{"formula": "cyclo-C(CH2CH3)CH2CHCHCHCH_ads at the Ru(10-11) surface", "xc": "rev-vdW-DF2", "sum of net atomic Bader charges over the adsorbate [e]": -0.43, "work-function difference between the surface with and without the adsorbate, one adsorbate per 0.93 nm² [eV]": -1.18, "highest-frequency harmonic mode of the adsorbate [cm-1]": 3060}
{"formula": "Ir(cyclo[C(CHCH3)CHCHCHCH])(cod) adsorbed on Ir(111)", "case": "cod: 1,5-cyclooctadiene", "xc": "rev-vdW-DF2", "sum of net atomic Bader charges over the adsorbate [e]": 0.10, "work-function difference between the surface with and without the adsorbate, one adsorbate per 1.61 nm² [eV]": -1.39, "highest-frequency harmonic mode of the adsorbate [cm-1]": 3057}
{"formula": "CH3C(O)CC(CH3)O/Mo(110) adsorption system", "xc": "rev-vdW-DF2", "sum of net atomic Bader charges over the adsorbate [e]": -1.72, "work-function difference between the surface with and without the adsorbate, one adsorbate per 1.12 nm² [eV]": -0.60, "highest-frequency harmonic mode of the adsorbate [cm-1]": 3035}
{"formula": "H2O2 adsorbed on chlorinated rutile TiO2(110) with 2.6 terminal and 2.6 bridging Cl per nm²", "case": "molecular adsorption, coverage 0.87 nm⁻²", "xc": "r²SCAN+rVV10", "remark": "at best metastable, as a reacted form is lower in r2SCAN+rVV10", "adsorbate charge state from Bader charge analysis (net charge, electron gain negative) [e]": 0.04, "vacuum energy level shift on adsorption [eV]": -0.28}